First-principles data

compound	system	method	remark	stable charge state q for EF anywhere in the Si0.75Ge0.25 band gap [e]
a Si dangling bond (backed by two O and one Si) with added NH2 near the interface of SiO2 on Si0.75Ge0.25(110) strained to Si	1.4 Å into the amorphous SiO2 from interface 1	HSE06	one site in one model; shallow levels aren't counted; a lower structure may be missing	0.00